Computed values

MoSb<sub>2</sub>O<sub>6</sub>(SO<sub>4</sub>)<sub>2</sub> (R-3) | r2SCAN+rVV10 | V/N: 12.1 Å^3/atom
NaCaSbO<sub>4</sub> (Pnma) | r2SCAN meta-GGA | magnetic moment: 0.00 Bohr magnetons per atom
NdNiSb<sub>2</sub> (P4/nmm), (101) face | RPBE | adsorption energy of intact CO (RPBE): -1.26 eV
Sr<sub>16</sub>Bi<sub>8</sub>Sc<sub>7</sub>RhO<sub>48</sub> (P-1) | r2SCANh | calculated band gap E<sub>g</sub>: 1.94 eV